[AM05] NiPtSi₂Ti₂ (space group Pmn2₁), substitutional Ag on the Pt site (Ag_Pt), 1 in 4 (remark: doubtful: it includes the strain energy of another functional's geometry): ΔE_sub = 2.47 eV
[DFT-PBEsol] O₂Si (space group C2), substitutional Ga on the Si site (Ga_Si) (site 2 of 3), 1 in 8 (remark: doubtful: it includes the strain energy of another functional's geometry): ΔE_sub = 5.86 eV
[AM05] MoN₂W (space group P3m1), substitutional Sb on the W site (Sb_W) (site 2 of 2), 1 in 8 (remark: doubtful: it includes the strain energy of another functional's geometry): ΔE_sub = 5.17 eV
[BLYP] NbW2C2N (space group P3m1), P substituting for N, 1 in 4 (remark: doubtful: it includes the strain energy of another functional's geometry): ΔE_sub = 2.72 eV